{"compound": "a layer of atomic H on the TiN(100) surface", "system": "9.8 H atoms/nm²", "method": "BEEF-vdW on rescaled rev-vdW-DF2 geometries", "remark": "the same calculation in rev-vdW-DF2 missed its lab check on pure metals; metastable, as a structure with two adatoms bonded lies lower", "mean adsorption energy per H atom (H taken from gaseous ½ H2, negative if exothermic) [eV]": 0.46}